DFT results

[r2SCAN+rVV10] Sr4SiP4 [P-43n, no. 218]: electron effective mass for density of states calculations = 1.4 m₀, effective conduction band density of states (300 K) = 4.1e+19 cm⁻³, splitting between the lowest and second-lowest conduction bands = 0.00 eV, m_h = 2.5 m₀, m_h* (DOS) = 5.4 m₀, VB effective density of states at room temperature = 3.2e+20 cm⁻³
[r2SCAN meta-GGA] InGeNbO6 [P4_2nm, no. 102]: electron effective mass for density of states calculations = 1.1 m₀, effective conduction band density of states (300 K) = 2.7e+19 cm⁻³, splitting between the lowest and second-lowest conduction bands = 0.89 eV, m_h = 1.8 m₀, m_h* (DOS) = 1.8 m₀, VB effective density of states at room temperature = 6e+19 cm⁻³
[r2SCAN+rVV10] CsCm2Br6 [P-31m, no. 162]: electron effective mass for density of states calculations = 15 m₀, effective conduction band density of states (300 K) = 1.4e+21 cm⁻³, energy separation to the next conduction band of the same spin = 0.05 eV, m_h* (DOS) = 21 m₀, VB effective density of states at room temperature = 2.3e+21 cm⁻³
[r2SCAN meta-GGA] UTl6O12 [R-3, no. 148]: electron effective mass for density of states calculations = 0.33 m₀, effective conduction band density of states (300 K) = 4.8e+18 cm⁻³, splitting between the lowest and second-lowest conduction bands = 1.56 eV, m_h = 2.4 m₀, m_h* (DOS) = 5.0 m₀, VB effective density of states at room temperature = 2.8e+20 cm⁻³
[r2SCAN+U+rVV10] CrRb2Cl5 [P4/mmm, no. 123]: electron effective mass for density of states calculations = 4.6 m₀, effective conduction band density of states (300 K) = 2.4e+20 cm⁻³, energy separation to the next conduction band of the same spin = 1.00 eV, m_h = 1.7 m₀, m_h* (DOS) = 3.2 m₀, VB effective density of states at room temperature = 1.4e+20 cm⁻³
[r2SCAN meta-GGA] Pb4Zr2Ta2O13 [P1]: electron effective mass for density of states calculations = 0.40 m₀, effective conduction band density of states (300 K) = 6.4e+18 cm⁻³, splitting between the lowest and second-lowest conduction bands = 2.20 eV, m_h = 3.4 m₀, m_h* (DOS) = 6.6 m₀, VB effective density of states at room temperature = 4.3e+20 cm⁻³
[r2SCAN meta-GGA] InMg2NaF8 [Cmmm, no. 65]: electron effective mass for density of states calculations = 0.66 m₀, effective conduction band density of states (300 K) = 1.3e+19 cm⁻³, splitting between the lowest and second-lowest conduction bands = 4.29 eV, m_h = 19 m₀, m_h* (DOS) = 27 m₀, VB effective density of states at room temperature = 3.5e+21 cm⁻³
[r2SCAN+U] pyrochlore V2Er2O7: electron effective mass for density of states calculations = 0.57 m₀, effective conduction band density of states (300 K) = 1.1e+19 cm⁻³, energy separation to the next conduction band of the same spin = 0.00 eV, absolute energy difference between the majority- and minority-spin conduction band edges = 1.00 eV, m_h = 7.2 m₀, m_h* (DOS) = 16 m₀
[r2SCAN+rVV10] C6H18Cl2N18O4Zn [P3, no. 143]: electron effective mass for density of states calculations = 5.3 m₀, effective conduction band density of states (300 K) = 3.1e+20 cm⁻³, splitting between the lowest and second-lowest conduction bands = 0.06 eV, m_h = 8.5 m₀, m_h* (DOS) = 16 m₀, VB effective density of states at room temperature = 1.6e+21 cm⁻³
[r2SCAN meta-GGA] SnCaBa [P6_3mc, no. 186]: electron effective mass for density of states calculations = 0.65 m₀, effective conduction band density of states (300 K) = 1.3e+19 cm⁻³, splitting between the lowest and second-lowest conduction bands = 1.34 eV, m_h = 0.59 m₀, m_h* (DOS) = 1.7 m₀, VB effective density of states at room temperature = 5.4e+19 cm⁻³
[r2SCAN+rVV10] ZrAg2SrCl8 [P-1, no. 2]: electron effective mass for density of states calculations = 3.8 m₀, effective conduction band density of states (300 K) = 1.9e+20 cm⁻³, splitting between the lowest and second-lowest conduction bands = 0.06 eV, m_h = 5.5 m₀, m_h* (DOS) = 8.4 m₀, VB effective density of states at room temperature = 6.1e+20 cm⁻³
[r2SCAN+U] CrMnO3 [P-1, no. 2]: electron effective mass for density of states calculations = 8.2 m₀, effective conduction band density of states (300 K) = 5.9e+20 cm⁻³, energy separation to the next conduction band of the same spin = 1.48 eV, m_h = 3.9 m₀, m_h* (DOS) = 6.2 m₀, VB effective density of states at room temperature = 3.9e+20 cm⁻³
[r2SCAN+rVV10] NpCu2Sr2Se5 [C2/m, no. 12]: electron effective mass for density of states calculations = 3.7 m₀, effective conduction band density of states (300 K) = 1.8e+20 cm⁻³, energy separation to the next conduction band of the same spin = 0.05 eV, m_h = 1.3 m₀, m_h* (DOS) = 1.9 m₀, VB effective density of states at room temperature = 6.5e+19 cm⁻³
[r2SCAN+U] FeO [C2/c, no. 15]: electron effective mass for density of states calculations = 0.34 m₀, effective conduction band density of states (300 K) = 4.9e+18 cm⁻³, energy separation to the next conduction band of the same spin = 0.79 eV, m_h = 9.3 m₀, m_h* (DOS) = 13 m₀, VB effective density of states at room temperature = 1.2e+21 cm⁻³
[r2SCAN meta-GGA] Nb12O33Se [C2, no. 5]: electron effective mass for density of states calculations = 1.8 m₀, effective conduction band density of states (300 K) = 5.9e+19 cm⁻³, splitting between the lowest and second-lowest conduction bands = 0.11 eV, m_h = 8.5 m₀, m_h* (DOS) = 7.8 m₀, VB effective density of states at room temperature = 5.5e+20 cm⁻³
[r2SCAN meta-GGA] MgSr3Ge2 [Ibam, no. 72]: electron effective mass for density of states calculations = 0.62 m₀, effective conduction band density of states (300 K) = 1.2e+19 cm⁻³, splitting between the lowest and second-lowest conduction bands = 0.12 eV, m_h = 0.78 m₀, m_h* (DOS) = 0.84 m₀, VB effective density of states at room temperature = 1.9e+19 cm⁻³
[r2SCAN meta-GGA] NpCuPb2S5 [Cmc2_1, no. 36]: electron effective mass for density of states calculations = 4.1 m₀, effective conduction band density of states (300 K) = 2.1e+20 cm⁻³, energy separation to the next conduction band of the same spin = 0.00 eV, absolute energy difference between the majority- and minority-spin conduction band edges = 1.07 eV, m_h = 1.4 m₀, m_h* (DOS) = 1.4 m₀
[r2SCAN+rVV10] CdNa6Br2Cl6 [Fm-3m, no. 225]: electron effective mass for density of states calculations = 0.49 m₀, effective conduction band density of states (300 K) = 8.6e+18 cm⁻³, splitting between the lowest and second-lowest conduction bands = 1.67 eV, m_h = 4.1 m₀, m_h* (DOS) = 12 m₀, VB effective density of states at room temperature = 1.1e+21 cm⁻³
[r2SCAN+U] Fe2HoBaO5 [Pmma, no. 51]: electron effective mass for density of states calculations = 1.3 m₀, effective conduction band density of states (300 K) = 3.7e+19 cm⁻³, energy separation to the next conduction band of the same spin = 0.27 eV, m_h = 8.3 m₀, m_h* (DOS) = 13 m₀, VB effective density of states at room temperature = 1.2e+21 cm⁻³
[r2SCAN meta-GGA] LuLi3S3 [R-3, no. 148]: electron effective mass for density of states calculations = 4.8 m₀, effective conduction band density of states (300 K) = 2.6e+20 cm⁻³, splitting between the lowest and second-lowest conduction bands = 0.13 eV, m_h = 0.79 m₀, m_h* (DOS) = 1.1 m₀, VB effective density of states at room temperature = 2.8e+19 cm⁻³
[r2SCAN+rVV10] Cs2PtI4Br2 [I4/mmm]: electron effective mass for density of states calculations = 0.72 m₀, effective conduction band density of states (300 K) = 1.5e+19 cm⁻³, splitting between the lowest and second-lowest conduction bands = 1.01 eV, m_h = 0.81 m₀, m_h* (DOS) = 1.7 m₀, VB effective density of states at room temperature = 5.7e+19 cm⁻³
[r2SCAN+rVV10] C6H4CdN6O8Pb2 [C2/c, no. 15]: electron effective mass for density of states calculations = 4.9 m₀, effective conduction band density of states (300 K) = 2.7e+20 cm⁻³, splitting between the lowest and second-lowest conduction bands = 0.04 eV, m_h = 2.4 m₀, m_h* (DOS) = 3.3 m₀, VB effective density of states at room temperature = 1.5e+20 cm⁻³
[r2SCAN+U] K3BiNi2O6 [C2/m]: electron effective mass for density of states calculations = 0.59 m₀, effective conduction band density of states (300 K) = 1.1e+19 cm⁻³, energy separation to the next conduction band of the same spin = 0.65 eV, m_h = 9.1 m₀, m_h* (DOS) = 9.9 m₀, VB effective density of states at room temperature = 7.8e+20 cm⁻³
[r2SCAN meta-GGA] SnZnCuO4 [Imma, no. 74]: electron effective mass for density of states calculations = 0.66 m₀, effective conduction band density of states (300 K) = 1.4e+19 cm⁻³, energy separation to the next conduction band of the same spin = 0.10 eV, m_h = 4.4 m₀, m_h* (DOS) = 5.7 m₀, VB effective density of states at room temperature = 3.4e+20 cm⁻³